Calculated properties

[DFT-PBEsol] α-cristobalite SiO2(101) surface with 4.9 single silanol groups per nm², band of the Hf-O stretch of O bonded to Hf and O (mixed with the bend of OH bonded to Hf and Si; 2 modes per cell) at the reacting site after the step O-HfCl3* + H2O2 → O-HfCl2(OOH)* + HCl (earlier: HfCl4 binds at O-H and loses Cl as HCl), simulation cell of 1.6 nm² (remark: such values missed their lab check in r2SCAN+rVV10; the product may have lower forms; less sure, as it couples to atoms that were held): intensity-weighted ⟨ν̃_harm⟩ = 559 cm-1